First-principles data

r2SCAN ΔSCF on r2SCAN+rVV10 geometries predicts that an S atom (bonded to H and C, and to Ti of the surface) of intact adsorbed EtSH on bare anatase TiO2(101) (coverage 0.86 per nm²) (remark: not checked against measurements) has a shift in sulfur 2p3/2 binding energy from that of sulfur bonded to hydrogen and carbon in ethanethiol vapour of -0.20 eV, an initial-state part of the S 2p3/2 shift (relative to S bonded to H and C in gaseous EtSH) of 1.43 eV and a final-state (screening) part of the S 2p3/2 shift (relative to S bonded to H and C in gaseous EtSH) of -1.63 eV. PBEsol ΔSCF on r2SCAN+rVV10 geometries gives an S atom (in SH; bonded to H, and to 3 La of the surface) of reacted H2S (split into SH (on La) and H (on O)) on pristine hexagonal La2O3(0001) (coverage 0.83 per nm²) (remark: not checked against measurements; other products may be lower; a little less sure, as it converged slowly) a S 2p3/2 core-level shift with respect to S bound to 2 H atoms in gaseous H2S of -4.07 eV.